Simulation summary

Formula  Symmetry  Case  Method  Calculated band gap [eV]
barium manganese trioxide  P6₃mc, No. 186  based on the r²SCAN + U crystal structure  HSE06  3.90